Hf3PtS4Te4 [P2/m] (+3% biaxial strain in the (100) plane) was studied in rev-vdW-DF2, where its volume equals 27 Å³/atom.
MnPt4Cu3 [Pmmm] was studied in MACE-MPA-0 (machine-learned potential), where its volume equals 14 Å³/atom.